{"formula": "delta′-LiAl3", "sg": "Pm-3m", "xc": "DFT-LDA", "lowest optical-branch frequency at the BZ center (negative for an imaginary mode) [cm-1]": 219.7}
{"formula": "trigonal W₃MoS₄Se₄", "sg": "P3m1", "case": "biaxially strained by -1% in the (0001) plane", "xc": "GLLB-SC", "electron effective mass [m₀]": 0.54}
{"formula": "tetragonal Ti₃Ga", "sg": "P4/mmm", "xc": "DFT (PBEsol)", "remark": "doubtful: it relaxed to a cell whose proportions differ from the given one's by over 8%", "N(E) within ~0.2 eV of E_F [states/eV per atom]": 1.519, "average Fermi velocity [10⁵ m/s]": 2.222}
{"formula": "cubic Ba₂SnTiO₆", "sg": "Fm-3m", "xc": "DFT (PBE)", "formation energy per atom [eV/atom]": -2.64}